Computed values

Crystal; Case; Functional; Remark; Result
2H-AlN; Sb atom occupying a N lattice site, charge +3, spin 3/2, about C3v symmetry, nucleus: Sb with 4 Al at 2.54 to 2.55 Å, part of the defect and with the most spin; DD-PBE0 on HSE06 geometries; the ground state is unsure; "CQ(¹²¹Sb) 81.5 MHz; net spin within the atom's Voronoi cell 1.317 electrons"
c-Si; Sb substitutional paired with a Pt substitutional, charge 0, spin 1/2, about Cs symmetry, nucleus: Sb with 3 Si at 2.52 to 2.53 Å and 1 Pt at 2.55 Å, part of the defect, 2.55 Å from the atom with the most spin; DFT-HSE06; -; "CQ(¹²¹Sb) 311 MHz; quadrupolar asymmetry parameter ηQ 0.04; net spin within the atom's Voronoi cell 0.014 electrons; atomic s spin population ρs (PAW sphere) -0.002 electrons; p-orbital spin population in the atom's PAW sphere -0.004 electrons; d-orbital spin population in the atom's PAW sphere 0.007 electrons"